{"formula": "Sb4SeTe5", "sg": "C2/m", "case": "sheet, 2 layers", "xc": "rev-vdW-DF2", "conduction band minimum below the vacuum level [eV]": 4.7}
{"formula": "Ga3InAs4", "sg": "Cm", "case": "(010) slab, 10.4 Å thick film", "xc": "WC", "conduction band minimum below the vacuum level [eV]": 4.2}
{"formula": "VLiO2", "sg": "R-3m", "xc": "DFT-PBEsol", "ΔHf [eV/atom]": -2.3}
{"formula": "GaInSc2N4", "sg": "P4/mmm", "case": "(110) slab, 9.0 Å thick film", "xc": "DFT-PBEsol", "surface energy σ [J m⁻²]": 1.0}
{"formula": "Hf2TeSe3", "sg": "P-3m1", "case": "two-dimensional (2D) nanosheet, thickness of 2 layers", "xc": "r²SCAN+rVV10", "conduction band minimum below the vacuum level [eV]": 5.1}
{"formula": "Ti2NbHfPb4O12", "sg": "Amm2", "xc": "LDA+U", "remark": "doubtful", "density of states within about 0.4 eV of the Fermi energy [states/eV per atom]": 0.189}
{"formula": "Al2NbCs3C3", "sg": "P-62m", "xc": "DFT-PBEsol", "remark": "doubtful: it includes the strain energy of another functional's geometry", "ΔHf [eV/atom]": 0.6}
{"formula": "GaIn4Sb5", "sg": "I-4m2", "case": "(100) slab, 4.6 Å thick film", "xc": "DFT-r2SCAN", "valence band maximum below the vacuum level [eV]": 5.0}
{"formula": "Ga3In4As7", "sg": "P1", "case": "neutral gallium-on-arsenic antisite (Ga_As) (next to 1 Ga and 3 In), 28-atom supercell", "xc": "DFT-PBEsol", "net spin magnetisation per cell [Bohr magnetons]": 0.002, "maximum local spin moment [Bohr magnetons]": 0.000}
{"formula": "GeSi7", "sg": "R3", "case": "neutral germanium vacancy defect (Vac_Ge), Si-rich case, periodic cell with 32 atoms", "xc": "vdW-DF-C09", "remark": "doubtful: it includes the strain energy of another functional's geometry", "defect formation energy [eV]": 2.4}
{"formula": "ZrCl", "sg": "R-3m", "xc": "PBE+D3(BJ)", "average vF [10⁵ m/s]": 2.336}
{"formula": "AlGa2PAs2", "sg": "Imm2", "xc": "DFT-PBE", "mean atomic volume [Å³ per atom]": 23}